Simulation summary

[hybrid DFT (HSE06)] wurtzite GaN (P63mc), Os on Ga's site, charge +2, spin 1/2, about Cs symmetry, nucleus: Ga with 4 N at 1.91 to 2.05 Å, 3.21 Å from the atom with the most spin, mean of 2 alike: ⁶⁹Ga quadrupolar coupling constant CQ = 33.9 MHz, EFG asymmetry (Vxx − Vyy)/Vzz = 0.17, N↑ − N↓ in the atom's Voronoi cell = 0.011 electrons, net s-electron spin within the atom's projector augmented-wave sphere = 0.003 electrons, atomic p spin population ρp (PAW sphere) = 0.009 electrons, d-orbital spin population in the atom's PAW sphere = 0.002 electrons